Simulation summary

crystal, case, theory, remark, reactive adsorption energy relative to the gas-phase molecule (negative = exothermic) [eV]
"Zr(NEtMe)4 adsorbed on hydroxylated anatase TiO2(001), with 4.7 terminal OH per nm²", "coverage 0.39 per nm², reacted: ZrC12H34N4 (with H2 from the surface, on O)", RPBE-D3//r²SCAN+rVV10, not checked against measurements; the real surface's reconstruction is left out; other products may be lower, -3.29
"SiHCl3(ads) on dehydrated amorphous SiO2, 1.4 free OH per 100 Å², strained Si exposed", "coverage 0.69 per nm², reacted: split into SiCl3 (on O) and H (on Si), 1 Si-H bond opened", ωB97M-V//r²SCAN+rVV10, "the same calculation in r2SCAN+rVV10 missed its lab check; one small patch, and a learned potential made the glass; the surface is metastable, as it has a lower form; other products may be lower", -1.84
EtSH adsorbed on bare monoclinic HfO2(001), "coverage 0.95 per nm², reacted: split into C2H5S (on Hf) and H (on O), 1 S-H bond opened", ωB97M-V//r²SCAN+rVV10, "not checked against measurements; the surface is metastable, as it has a lower form; other products may be lower", -1.99
ClF3 adsorbed on Ru(0001) bearing a monolayer H overlayer in fcc hollows, "coverage 0.99 per nm², reacted: split into F2Cl (on Ru) and F (on Ru), 1 Cl-F bond opened", rev-vdW-DF2, not checked against measurements; other products may be lower, -2.65
"MoO2Cl2 adsorbed on bare Si(100), with buckled dimers (p(2×2))", "coverage 0.85 per nm², reacted: split into MoO2Cl (on Si) and Cl (on Si), 1 Mo-Cl bond opened", rev-vdW-DF2//r²SCAN+rVV10, the same calculation in r2SCAN+rVV10 missed its lab check; other products may be lower, -3.34
trisilylamine adsorbed on bare α-Al2O3(0001), "coverage 0.73 per nm², reacted: split into Si3NH8 (on Al and O) and H (on Al), 1 Si-H bond opened", r²SCAN+rVV10, not checked against measurements; other products may be lower, -2.51
"SiBr4 adsorbed on Ir(111), with a quarter layer of O in fcc hollows (2×2)", "coverage 0.98 per nm², reacted: split into SiBr2 (on Ir and O) and 2 × Br (on Ir), 2 Br-Si bonds opened", vdW-DF2, not checked against measurements; other products may be lower, -2.00
"HF on β-Si3N4(0001) (6.0 Cl/nm², 6.0 NH/nm²)", "coverage 0.67 per nm², reacted: split into F (on Si) and HCl (with Cl from the surface, unbound), 1 F-H bond opened", r²SCAN+rVV10, not checked against measurements; other products may be lower, -0.85
"In(NMe2)3 adsorbed on hydroxylated wurtzite ZnO(10-10), with 3.0 terminal OH, 3.0 bridging OH and 3.0 H2O per nm²", "coverage 0.75 per nm², reacted: InC6H20N3O (with H2O from the surface, on O and Zn)", RPBE-D3//r²SCAN+rVV10, "not checked against measurements; counts from the monomer, though the vapour can be largely dimers; other products may be lower", -2.21
H2S adsorbed on bare hexagonal La2O3(0001), "coverage 0.83 per nm², reacted: split into SH (on La) and H (on O), 1 S-H bond opened", HSE06-D3//r²SCAN+rVV10, not checked against measurements; other products may be lower, -1.52
"H2Se adsorbed on hydroxylated monoclinic ZrO2(-111), with 4.5 bridging OH per nm²", "coverage 0.75 per nm², reacted: split into SeH (on Zr) and H (on O), 1 Se-H bond opened", rev-vdW-DF2//r²SCAN+rVV10, not checked against measurements; other products may be lower, -1.16